Task: estimate the r²SCAN result for TaMoNi12Ga2 (space group I4/mmm).
Answer: heat of formation -0.25 eV/atom

Q: What does SevenNet-0 (machine-learned potential) give for the Pd-Ni-Bi-In compound PdNi$_2$BiIn$_6$ (space group Pm, no. 6)?
A: The heat of formation is -0.15 eV/atom.

Q: What does HSE06 give for Li2Ni2TeO6 (space group C2/m) (remark: not the ground state; doubtful: it includes the strain energy of another functional's geometry)?
A: The heat of formation is -1.55 eV/atom.

Q: What does GGA-PBEsol give for the Cu-Ir compound Cu$_5$Ir (space group P4/mmm, no. 123)?
A: The heat of formation is 0.09 eV/atom.

Q: What does optB86b-vdW give for GeHf$_3$SiTa (space group Aem2, no. 39) (remark: doubtful: it includes the strain energy of another functional's geometry)?
A: The heat of formation is -0.65 eV/atom.

Q: What does LDA give for the magnesium titanium nitride MgTiN$_2$ (space group R$\bar{3}$m, no. 166) (remark: doubtful: it includes the strain energy of another functional's geometry)?
A: The heat of formation is -1.66 eV/atom.

Task: estimate the r²SCAN result for RaSnH6 (space group R-3).
Answer: heat of formation -0.07 eV/atom

Task: estimate the SevenNet-l3i5 (machine-learned potential) result for the zinc mercury selenide Zn$_3$HgSe$_4$ (space group Pmm2, no. 25).
Answer: heat of formation -0.57 eV/atom

Q: What does r²SCAN give for Sc$_2$SeTe (space group P1, no. 1)?
A: The heat of formation is -1.52 eV/atom.

Task: estimate the r²SCAN result for the V-W-Al compound V$_2$WAl (space group P4$_2$/mmc, no. 131).
Answer: heat of formation -0.15 eV/atom

Task: estimate the r2SCAN+D3(BJ) result for C3H5AuFN (space group P21/m).
Answer: heat of formation -0.23 eV/atom

Q: What does MACE-MPA-0 (machine-learned potential) give for the vanadium germanide VGe$_2$ (space group Fddd, no. 70)?
A: The heat of formation is -0.17 eV/atom.

Task: estimate the GGA-PBEsol result for CPb$_2$Y$_4$ (space group I4/mmm, no. 139).
Answer: heat of formation -0.65 eV/atom

Q: What does mBEEF give for the hafnium aluminum nitride Hf$_3$AlN (space group Cmcm, no. 63) (remark: doubtful: it includes the strain energy of another functional's geometry)?
A: The heat of formation is -1.00 eV/atom.

Task: estimate the r2SCAN+rVV10 result for the Y-Co-Cu compound Y$_3$Co$_7$Cu$_2$ (space group R$\bar{3}$m, no. 166) (remark: doubtful: it includes the strain energy of another functional's geometry).
Answer: heat of formation -0.13 eV/atom

Q: What does optB88-vdW give for ClIPb (space group Pnma, no. 62)?
A: The heat of formation is -1.46 eV/atom.

Q: What does PET-OMAD-S (machine-learned potential) give for Ti2Se5S (space group Pm) (remark: doubtful: it includes the strain energy of another functional's geometry)?
A: The heat of formation is -0.90 eV/atom.

Task: estimate the GGA-PBEsol result for the Mn-Ru-Co compound MnRu$_3$Co$_2$ (space group Amm2, no. 38).
Answer: heat of formation 0.04 eV/atom

Task: estimate the PET-OMat-S (machine-learned potential) result for the lithium scandium selenide LiScSe$_2$ (space group P3m1, no. 156).
Answer: heat of formation -1.57 eV/atom

Q: What does LDA give for the indium aluminum telluride InAlTe$_2$ (space group I4/mcm, no. 140) (initial space group I4/mcm)?
A: The heat of formation is -0.35 eV/atom.

Q: What does GGA-PBEsol give for the Hf-Fe-Rh compound Hf$_3$FeRh$_2$ (space group P4/mmm, no. 123)?
A: The heat of formation is -0.67 eV/atom.

Q: What does SevenNet-l3i5 (machine-learned potential) give for Cd$_3$SSn$_2$Te$_4$ (space group C2/m, no. 12)?
A: The heat of formation is -0.32 eV/atom.

Task: estimate the LDA result for InGeSb (space group Cm) (remark: doubtful: it includes the strain energy of another functional's geometry).
Answer: heat of formation 0.08 eV/atom

Task: estimate the HSE06 result for the zirconium iron silicide ZrFeSi (space group P4/nmm, no. 129).
Answer: heat of formation -0.41 eV/atom